DFT results

We ran one-shot HSE06 on r2SCAN+rVV10 orbitals and geometries on a free-standing (110) film of 2 cation layers cut from tetragonal (P42/nmc) HfO2 (indexed on a 3.6 × 3.6 × 5.2 Å cell, with 2 H2O taken up on each face per 26 Å² cell) (remark: not checked against measurements; sensitive to the arrangement of H; the k-mesh can miss a band edge) and found that its mean electron affinity χ of the two faces, referenced to the bulk conduction band minimum is 0.16 eV. When a freestanding (111)-oriented monoclinic Hf0.5Zr0.5O2 (P21/c) thin film with a thickness of 10 cation layers (Hf/Zr/Hf/Zr plane sequence, bare faces) is calculated with r2SCAN+rVV10 (remark: not checked against measurements; the k-mesh can miss a band edge), the electron affinity (E_vac − bulk E_C), higher-E_vac face is 3.07 eV and the E_ea relative to the bulk conduction-band edge (face with the lower vacuum energy) is 3.02 eV. When a freestanding (010)-oriented monoclinic ZrO2 (P21/c) thin film with a thickness of 6 cation layers (O → NH substitution, 2 per 27 Å² on each side) is calculated with one-shot HSE06 on r2SCAN+rVV10 orbitals and geometries (remark: not checked against measurements; sensitive to the arrangement of H; the k-mesh can miss a band edge), the mean electron affinity χ of the two faces, referenced to the bulk conduction band minimum is 1.36 eV. When I41/amd TiO2 (anatase) as a freestanding (101) slab 4 cation layers thick (2×1 slab, 2 NH replacing as many O per surface per 39 Å² cell) is calculated with r2SCAN+rVV10 (remark: not checked against measurements; sensitive to the arrangement of H; the k-mesh can miss a band edge), the mean electron affinity χ of the two faces, referenced to the bulk conduction band minimum is 3.90 eV.